Computed values

unmodified rhodium (111), ordered monolayer of the phosphonic acid C4H11O3P (R-PO(OH)2 → RPO3H* + ½ H2, R = butyl), 2-molecule cell, 4.6 molecules/nm² | rev-vdW-DF2 (remark: this kind of calculation missed its lab check; such tilts were far too large) | average chain tilt angle with respect to the surface normal 34.5 degrees
bare w-ZnO(10-10), ordered monolayer of the carboxylic acid C11H5F17O2 (R-COOH → RCOO* + H*, R = 1H,1H,2H,2H-perfluorodecyl, H* on a surface anion), 2-molecule cell, 2.39 molecules/nm² | rev-vdW-DF2 (remark: this kind of calculation missed its lab check; such tilts were far too large) | average chain tilt angle with respect to the surface normal 56.5 degrees
clean rutile SnO2 (110) surface, ordered monolayer of the sulfonic acid C18H38O3S (R-SO3H → RSO3* + H*, R = octadecyl, H* on a surface anion), 2-molecule cell, 4.66 molecules/nm² | rev-vdW-DF2 (remark: this kind of calculation missed its lab check; sensitive to the slab's thickness; such tilts were far too large; not every molecule is bonded to the surface) | average chain tilt angle with respect to the surface normal 37.5 degrees
uncoated θ-TaN(0001) whose outermost layer is Ta, ordered monolayer of the thiol C8H18S (R-SH → RS* + ½ H2, R = octyl), 2-molecule cell, 5.38 molecules/nm² | rev-vdW-DF2 (remark: this kind of calculation missed its lab check; such tilts were far too large) | average chain tilt angle with respect to the surface normal 28 degrees
adsorbate-free RuAl(110), ordered monolayer of the alkyne C12H5F17 (R-C≡CH → RCC* + ½ H2, R = 1H,1H,2H,2H-perfluorodecyl), 2-molecule cell, 2.28 molecules/nm² | rev-vdW-DF2 (remark: this kind of calculation missed its lab check; r2SCAN+rVV10's magnetism here may be an artefact; such tilts were far too large) | average chain tilt angle with respect to the surface normal 56 degrees
bare anatase TiO2(101), ordered monolayer of the phosphonic acid C11H26NO3P (R-PO(OH)2 → RPO3H* + H*, R = 11-aminoundecyl, H* on a surface anion), 5.17 molecules per nm², 2 per cell | rev-vdW-DF2 (remark: this kind of calculation missed its lab check; such tilts were far too large; protons moved, so the layer isn't quite the equation's product) | average chain tilt angle with respect to the surface normal 25.5 degrees
unmodified gold (111), ordered monolayer of the alkyne C14H26 (R-C≡CH → RCC* + ½ H2, R = dodecyl), 2-molecule cell, 5.49 molecules/nm² | rev-vdW-DF2 (remark: this kind of calculation missed its lab check; such tilts were far too large; without the herringbone reconstruction) | average chain tilt angle with respect to the surface normal 17.5 degrees
unmodified niobium (110), ordered monolayer of the phosphonic acid C18H39O3P (R-PO(OH)2 → RPO3H* + ½ H2, R = octadecyl), 2-molecule cell, 3.72 molecules/nm² | rev-vdW-DF2 (remark: this kind of calculation missed its lab check; such tilts were far too large) | average chain tilt angle with respect to the surface normal 49 degrees
adsorbate-free GaN(10-10), ordered monolayer of the thiol C6HF5S (R-SH → RS* + H*, R = pentafluorophenyl, H* on a surface anion), 2-molecule cell, 4.06 molecules/nm² | rev-vdW-DF2 (remark: this kind of calculation missed its lab check; such tilts were far too large) | average chain tilt angle with respect to the surface normal 26 degrees
bare RuO2(110), ordered monolayer of the phosphonic acid C6H7O3P (R-PO(OH)2 → RPO3H* + H*, R = phenyl, H* on a surface anion), 5.1 molecules per nm², 2 per cell | rev-vdW-DF2 (remark: this kind of calculation missed its lab check; r2SCAN+rVV10's magnetism here may be an artefact; such tilts were far too large; not every molecule is bonded to the surface; protons moved, so the layer isn't quite the equation's product; without spin, though the layer may be magnetic) | average chain tilt angle with respect to the surface normal 13.5 degrees
bare rutile GeO2(110), ordered monolayer of the phosphonic acid C12H27O3P (R-PO(OH)2 → RPO3H* + H*, R = dodecyl, H* on a surface anion), 4.2 molecules per nm², 3 per cell | rev-vdW-DF2 (remark: this kind of calculation missed its lab check; sensitive to the slab's thickness; such tilts were far too large; not every molecule is bonded to the surface; a proton has passed between the heads, so the equation gives their average form) | average chain tilt angle with respect to the surface normal 39.7 degrees
adsorbate-free NiAl(110), ordered monolayer of the carboxylic acid C11H5F17O2 (R-COOH → RCOO* + ½ H2, R = 1H,1H,2H,2H-perfluorodecyl), 2-molecule cell, 3.46 molecules/nm² | rev-vdW-DF2 (remark: this kind of calculation missed its lab check; such tilts were far too large) | average chain tilt angle with respect to the surface normal 31 degrees